1. the gas-phase dissociative electron attachment e⁻ + ReO3H → ReO2H⁻ + O: CCSD(T)//ωB97X-D3(BJ) (remark: not checked against measurements; some of this molecule's thresholds have a large triples correction) thermochemical threshold E_th(0 K) 4.20 eV
2. tetragonal perovskite barium titanate, substitutional Ru impurity at the Ba site (Ru_Ba): r2SCAN with HSE06 band edges (remark: the perfect host is probably unstable at 0 K; a charge may not be stable; a further charge may be stable) q_min (lowest stable charge state) -2 e
3. amorphous oxide with a metal composition of In:Ga:Zn = 10:1:1, O atom (bonded to 2 In and 2 Zn; 3.34 Å from the defect) at interstitial H (charge -1; as a hydroxyl; nearest metals Zn at 2.5 Å, In at 2.6 Å, In at 2.7 Å, In at 3.4 Å and In at 3.6 Å): r²SCAN (remark: such values missed their lab check; a learned potential made the glass; it may ionize in a larger cell; metals trap two of the electrons, and in HSE06 such forms are almost never as stable as charge +1; includes a lasting rearrangement of the glass) C_Q (e²qQ/h) of ¹⁷O 2.08 MHz, electric field gradient asymmetry parameter 0.09
4. Ni2LaAsN (#63), r2SCAN-optimized geometry with lattice parameters a < c < b: r²SCAN Sharvin conductance per unit area through the (111) plane 0.539 ×10¹⁵ S/m²